DFT results

Calculations on Ti6Ni7Al16 (Fm-3m) with r2SCAN meta-GGA yield an elastic shear modulus of 103 GPa and a Young's modulus of elasticity of 250 GPa. With DFT (PBEsol), we obtain for Ti$_{7}$Te (Fm$\bar{3}$m, No. 225) a ΔE$_{f}$ of -0.15 eV per atom. Calculations on the (121) surface plane of orthorhombic W$_{2}$C with r2SCAN meta-GGA yield a surface formation energy of 2.87 J/m^2. Calculations on the (041) surface plane of FeNi$_{5}$Al$_{2}$ (Pbam, No. 55) with r2SCAN meta-GGA (remark: on (041), O next to Al, Fe and Ni, H to Ni) yield an E$_{FS}$(H$_{2}$O dissociation, adjacent fragments, r²SCAN) of -1.79 eV. With r²SCAN, with faces that a learned potential relaxed and DFT didn't, we obtain for YZr3N (Pmn21) a formation energy of a 5 nm nanoparticle from MLIP-relaxed slabs (no DFT relaxation) of -0.457 eV per atom. Calculations on tetragonal CsPb$_{2}$Cl$_{5}$ with r²SCAN+rVV10 yield an elastic shear modulus of 12 GPa and a Young's modulus of elasticity of 31 GPa. Calculations on MoCoB (Pnma) with DFT (PBEsol) yield a crystallographic density D$_{x}$ of 9.21 g/cm^3, an energy above the convex hull of competing phases of -41 meV/atom and an electronic DOS g(E$_{F}$) of 0.30 per eV per atom. With r2SCAN meta-GGA, we obtain for CsAu$_{2}$In$_{5}$ (Immm, No. 71) a cell volume per atom of 27.0 A^3/atom. With B3LYP, we obtain for La$_{16}$LuBi$_{15}$O$_{48}$ (R3, No. 146) a calculated VBM–CBM gap of 4.78 eV. Calculations on Cu$_{2}$AlBSe$_{4}$ (I$\bar{4}$, No. 82) with r²SCAN+rVV10 yield an energy cost of the most favourable interchange of two atoms of different species of 0.31 eV. With BEEF-vdW, we obtain for Ni$_{2}$Ga$_{2}$Ge (P$\bar{3}$m1, No. 164) (compare: mixture) a formation energy calculated with the BEEF-vdW functional of -0.269 eV per atom, a σ(ΔE$_{f}$) over the BEEF-vdW ensemble of 0.103 eV per atom, an uncertainty in the energy above the competing-phase mixture of 20 meV/atom and a share of ensemble functionals that energetically favor it over the mixture of competing phases of 1 %. Calculations on the (010) surface plane of CrB-type TaB with r2SCAN meta-GGA (remark: on (010), next to Ta) yield a H$_{2}$O dissociation barrier relative to the adsorbed molecule at the r2SCAN level of 0.15 eV, a transition-state energy E$_{TS}$ for dissociative adsorption of H$_{2}$O (r²SCAN) of -0.989 eV and an E$_{FS}$(H$_{2}$O dissociation, adjacent fragments, r²SCAN) of -3.29 eV.